Computed values

We ran r²SCAN on Ca3La2Ir3O14 [C2/m] and found that its calcium 3d density of states at the Fermi energy per eV per calcium atom is 0.007, its lanthanum 5d density of states at the Fermi energy per eV per lanthanum atom is 0.002, its lanthanum 4f density of states at the Fermi energy per eV per lanthanum atom is 0.001, its iridium 5d density of states at the Fermi energy per eV per iridium atom is 0.28 and its oxygen 2p density of states at the Fermi energy per eV per oxygen atom is 0.049. When Ca2AgSb [P4/mmm] is calculated with r2SCAN+rVV10, the ratio of absorption cross-section to particle volume for a small sphere suspended in water at wavelengths of 400 to 700 nm is 22 μm²/μm³ and the ratio of absorption cross-section to particle volume for a small sphere suspended in water at wavelengths of 700 to 1350 nm is 6.4 μm²/μm³. We ran r2SCAN+U on Mg3CoO4 [Cmmm] and found that its hole effective mass along the a axis is 3.6 m₀, its hole effective mass along the c axis is 5.1 m₀ and its b-axis hole effective mass is 9.8 m₀. We ran r²SCAN on TiTaMo [P3m1] and found that its titanium 3d density of states at the Fermi energy per eV per titanium atom is 1.15, its tantalum 5d density of states at the Fermi energy per eV per tantalum atom is 0.87 and its molybdenum 4d density of states at the Fermi energy per eV per molybdenum atom is 0.48. When MgPt2Zn5 [Immm] is calculated with r²SCAN (remark: elastically unstable), the density ρ is 9.51 g/cm^3. When TaRhAu2 [I-4m2] is calculated with r²SCAN, the R(450 nm) is 52 %, the R(550 nm) is 55 %, the R(633 nm) is 52 % and the R(650 nm) is 51 %. When VFe5 [P4/mmm] is calculated with r²SCAN, the Fe–Fe nearest-neighbor distance is 2.49 Å and the nearest-neighbour bond length d(V–Fe) is 2.51 Å. We ran r²SCAN on YbFe4Al8 [I4/mmm] and found that its unsigned on-site spin magnetic moment (Yb, w/ SOC) is 0.16 Bohr magnetons, its unsigned on-site spin magnetic moment (Fe, w/ SOC) is 2.04 Bohr magnetons and its net spin magnetisation including spin-orbit coupling is 7.66 μB per formula unit.